O vacancy with added 2 H near the interface of orthorhombic Hf0.5Zr0.5O2(100) on amorphous SiO2, 0.3 Å from interface 1, on the orthorhombic Hf0.5Zr0.5O2 side by hybrid DFT (HSE06) (remark: one site in one model; not checked against measurements) => binding energy (positive if bound) relative to 2 separate atoms of interstitial H 2.8 Å into the amorphous SiO2 (Fermi level at the CBM of orthorhombic Hf0.5Zr0.5O2) -1.08 eV